| compound | case | theory | remark | bond-averaged Cl-Ga ICOHP for added Cl atoms with Ga coordination number 1 [eV] | avg. Cl-Ga bond order from ICOBI, added Cl on 1 Ga |
|---|---|---|---|---|---|
| GaN(10-10), with one OH on each top Ga and one H on each top N, after replacing 2.0 OH per nm² by Cl | 0.99 nm² cell | r²SCAN+rVV10 | from a provisional projection | -6.75 | 0.84 |